First-principles data

| compound | system | theory | remark | thermodynamic energy threshold E_thr at 0 K [eV] |
|---|---|---|---|---|
| the gas-phase dissociative ionization e⁻ + NHSiMe3 → (CH3)2SiNH⁺ + CH3 + 2 e⁻ | parent molecule: trimethylsilylaminyl radical | B2GP-PLYP-D3(BJ)//ωB97X-D3(BJ) | not checked against measurements | 9.97 |
| gas-phase dissociative ionization e⁻ + acnac → CH3CCHC(O)CH3⁺ + NMe + 2 e⁻ | parent molecule: the neutral radical of the 4-methylamino-3-penten-2-onato ligand | r2SCAN-D4//ωB97X-D3(BJ) | not checked against measurements | 11.29 |
| the gas-phase dissociative ionization e⁻ + AlCl(OH2) → AlCl⁺ + H2O + 2 e⁻ | - | ωB97M-V//ωB97X-D3(BJ) | not checked against measurements | 9.60 |
| gas-phase ion-pair formation e⁻ + IMe → C5H7N2⁺ (SMILES [CH2]n1[c-][n+](C)cc1) + H⁻ + e⁻ | parent molecule: 1,3-dimethylimidazol-2-ylidene | CCSD(T)//ωB97X-D3(BJ) | not checked against measurements | 10.01 |
| F-loss channel forming MoCl3⁻ in DEA to gaseous MoFCl3 | - | CCSD(T)//ωB97X-D3(BJ) | not checked against measurements | 2.10 |
| electron-attachment-induced cleavage of vapor-phase AsOBr2 into neutral AsBr2 and the atomic oxygen anion | - | ωB97M-V//ωB97X-D3(BJ) | not checked against measurements | 1.79 |
| appearance of Y⁺ from gas-phase YI under electron impact (co-products: I + 2 e⁻) | - | PBE0-D3(BJ)//ωB97X-D3(BJ) | not checked against measurements; includes a large, rough spin-orbit shift; a ground state's spin is unsure | 9.85 |
| gas-phase dissociative ionization e⁻ + ReO3Me → ReO2Me + O⁺ + 2 e⁻ | - | PBE0-D3(BJ)//ωB97X-D3(BJ) | not checked against measurements | 20.37 |
| gas-phase dissociative ionization e⁻ + SiHMeCl → SiHMe + Cl⁺ + 2 e⁻ | - | r2SCAN-D4//ωB97X-D3(BJ) | not checked against measurements | 17.12 |
| ion-pair production in the gas phase (e + GeBr3I → GeBr3⁺ + I⁻ + e) | - | r2SCAN-D4//ωB97X-D3(BJ) | not checked against measurements | 7.51 |
| gas-phase dissociative electron attachment e⁻ + GaCpMe2 → GaCpMe⁻ (rearranged) + CH3 | - | r2SCAN-D4//ωB97X-D3(BJ) | not checked against measurements | 1.37 |
| gas-phase reaction e + VCl → Cl⁺ + V + 2e | - | B2GP-PLYP-D3(BJ)//ωB97X-D3(BJ) | not checked against measurements; a ground state's spin is unsure | 17.07 |
| the gas-phase dissociative ionization e⁻ + SnH2(NCMe) → SnH(NCMe) + H⁺ + 2 e⁻ | NCMe: acetonitrile | B2GP-PLYP-D3(BJ)//ωB97X-D3(BJ) | not checked against measurements | 16.19 |
| the gas-phase dissociative ionization e⁻ + ZrCl3(NMe2) → ZrCl2(NMe2)⁺ + Cl + 2 e⁻ | - | PBE0-D3(BJ)//ωB97X-D3(BJ) | not checked against measurements | 11.74 |
| ion-pair production in the gas phase (e + GaH(NH2) → Ga(NH2)⁺ + H⁻ + e) | - | CCSD(T)//ωB97X-D3(BJ) | not checked against measurements | 9.15 |
| ion-pair production in the gas phase (e + SiH2FBr → SiHFBr⁺ + H⁻ + e) | - | PBE0-D3(BJ)//ωB97X-D3(BJ) | not checked against measurements | 11.16 |
| gas-phase dissociative ionization e⁻ + Si(OtBu) → Si⁺ + OtBu + 2 e⁻ | - | PBE0-D3(BJ)//ωB97X-D3(BJ) | not checked against measurements | 12.67 |
| gas-phase dissociative ionization e⁻ + SiMe3(iPr) → SiMe3⁺ + iPr + 2 e⁻ | - | ωB97M-V//ωB97X-D3(BJ) | not checked against measurements | 9.73 |
| ion-pair production in the gas phase (e + SiClI3 → SiClI2⁺ + I⁻ + e) | - | CCSD(T)//ωB97X-D3(BJ) | not checked against measurements | 7.26 |
| the gas-phase dissociative electron attachment e⁻ + SF6 → SF5⁻ + F | - | PBE0-D3(BJ)//ωB97X-D3(BJ) | not checked against measurements | 0.29 |
| the gas-phase dissociative ionization e⁻ + SBr2 → SBr⁺ + Br + 2 e⁻ | - | CCSD(T)//ωB97X-D3(BJ) | not checked against measurements | 11.39 |
| gas-phase dissociative ionization e⁻ + RhCp(CO)(NMe3) → RhCp(CO)⁺ + NMe3 + 2 e⁻ | - | PBE0-D3(BJ)//ωB97X-D3(BJ) | not checked against measurements | 8.17 |
| Cl-loss channel forming CoCl2⁻ in DEA to gaseous CoCl3 | - | B2GP-PLYP-D3(BJ)//ωB97X-D3(BJ) | not checked against measurements; spin-contaminated | -1.05 |
| gas-phase dissociative ionization e⁻ + Zn(allyl)Cl → ZnCl + allyl⁺ + 2 e⁻ | - | PBE0-D3(BJ)//ωB97X-D3(BJ) | not checked against measurements | 10.54 |
| the gas-phase dissociative ionization e⁻ + PtMe(cod) → PtMe⁺ + cod + 2 e⁻ | cod: 1,5-cyclooctadiene | ωB97M-V//ωB97X-D3(BJ) | not checked against measurements; far from the other functionals; spin-contaminated; lacks the spin-orbit correction | 10.93 |
| the gas-phase ion-pair formation e⁻ + SnH3(NMe2) → SnH3⁻ + NMe2⁺ + e⁻ | - | B2GP-PLYP-D3(BJ)//ωB97X-D3(BJ) | not checked against measurements; a ground state's spin is unsure; the ion is taken intact, though it has a lower isomer | 9.57 |
| electron-attachment-induced cleavage of vapor-phase ZrOBr2 into neutral ZrOBr and the atomic bromine anion | - | B2GP-PLYP-D3(BJ)//ωB97X-D3(BJ) | not checked against measurements | 1.23 |
| gas-phase ion-pair formation e⁻ + HfCp2(OMe)2 → HfCp(OMe)2⁺ + Cp⁻ + e⁻ | - | ωB97M-V//ωB97X-D3(BJ) | not checked against measurements | 7.54 |
| reaction AlCl(OH)(g) + e⁻ → AlCl⁻(g) + OH(g) | - | ωB97M-V//ωB97X-D3(BJ) | not checked against measurements | 3.20 |
| non-resonant production of the Os⁺/H⁻ ion pair by electron impact on gaseous OsH | - | CCSD(T)//ωB97X-D3(BJ) | not checked against measurements | 10.11 |
| gas-phase ion-pair formation e⁻ + AlMe(NMe2)2 → AlMe(NMe2)⁺ + NMe2⁻ + e⁻ | - | r2SCAN-D4//ωB97X-D3(BJ) | not checked against measurements | 9.58 |
| dissociative ionization of gas-phase NCl3 by electron impact to give NCl2⁺ + Cl + 2e⁻ | - | ωB97M-V//ωB97X-D3(BJ) | not checked against measurements | 11.47 |